Calculated properties

Q: What does DFT-PBEsol give for InScO₃ in P6₃/mmc?
A: The V/N is 12.8 A^3/atom.